Computed values

Q: What does r2SCAN give for AuSn5 (Cmmm)?
A: The DOS at the Fermi level is 0.46 per eV per atom.

Task: estimate the r2SCAN result for ScZrB4 (P6/mmm, No. 191).
Answer: DOS at the Fermi level 0.24 per eV per atom

Q: What does r2SCAN give for U2W2C3 (C2/m, No. 12)?
A: The DOS at the Fermi level is 0.86 per eV per atom.

Q: What does r2SCAN give for Ca2Pd2Pt (Immm)?
A: The DOS at the Fermi level is 0.27 per eV per atom.

Q: What does r2SCAN give for HfMnSi2 (Pbam, No. 55)?
A: The DOS at the Fermi level is 0.23 per eV per atom.

Task: estimate the r2SCAN result for Y12Co6Te (Im-3).
Answer: DOS at the Fermi level 0.57 per eV per atom

Task: estimate the r2SCAN result for Ca2CuAl3 (P63/mmc).
Answer: DOS at the Fermi level 0.31 per eV per atom

Q: What does r²SCAN+rVV10 give for Pd2ZrTe3 (P21/m, No. 11)?
A: The DOS at the Fermi level is 0.65 per eV per atom.